Task: estimate the one-shot HSE06 on r2SCAN+rVV10 orbitals and geometries result for a c-HfO2 (100) slab in vacuum (Fm-3m, 5 cation layers) (no adsorbates, symmetry imposed) (remark: this method missed its lab check; keeps its phase only while its symmetry is held; the k-mesh can miss a band edge).
Answer: ionisation energy (from the bulk band edge, mean of both faces) 8.76 eV

Task: estimate the r2SCAN+rVV10 result for an isolated slab with 8 metal-atom layers built from bulk ferroelectric Pca21 ZrO2 in the (110) orientation (polar c axis, 2 O replaced with F (2 F per O) on each face of a 37 Å² surface cell) (remark: not checked against measurements; the k-mesh can miss a band edge).
Answer: ionisation energy (mean of both faces) 9.56 eV, electron affinity (mean of both faces) 4.99 eV and theoretical band gap (counting any surface states) 4.57 eV

Q: What does r2SCAN+rVV10 give for a freestanding Hf0.5Zr0.5O2 membrane with (001) faces and 6 cation layers, derived from the monoclinic P21/c polymorph (alternating Hf and Zr planes, 2 NH3 adsorbed per 27 Å² cell on each surface) (remark: not checked against measurements; sensitive to the arrangement of H; the k-mesh can miss a band edge)?
A: The ionisation energy (face with the higher vacuum level) is 4.40 eV and the ionisation energy (face with the lower vacuum level) is 4.23 eV.

Q: What does r2SCAN+rVV10 give for a freestanding anatase-phase (I41/amd) TiO2 nanosheet with (112) faces and 6 cation layers (2 F in place of one O, substitution density 1 per 29 Å² on each surface) (remark: not checked against measurements; the k-mesh can miss a band edge)?
A: The ionisation energy (mean of both faces) is 8.75 eV, the electron affinity (mean of both faces) is 6.00 eV and the theoretical band gap (counting any surface states) is 2.76 eV.